Simulation summary

Task: estimate the RPBE result for Sc replacing Al at the coincidence-site interface joining the (111) face of Al<sub>3</sub>Sc to the N-terminated (000-1) face of wurtzite AlN (antisite coverage of 1 per 1.16 nm², lattice matching 4:13 (surface cells), θ = 13.9°, ε(AlN) = 3.2%, 3.2%) (remark: not checked against measurements; an idealized interface, with no sites tried inside the AlN).
Answer: segregation energy from a substitutional site in bulk Al3Sc (negative if bound) (most stable site) -1.37 eV

Q: What does r²SCAN give for Co substituting for Sc at the coincidence interface of Al3Sc(111) with Ti(0001) (substituting for Sc 1.3 Å from the interface plane, one solute atom per 0.87 nm², matched at 1:4 surface cells, rotated by 0°, Ti strained by -1.6% and -1.6%) (remark: not checked against measurements; an idealized interface, with no sites tried inside the Ti)?
A: The segregation energy from a substitutional site in bulk Al3Sc (negative if bound) is -1.24 eV.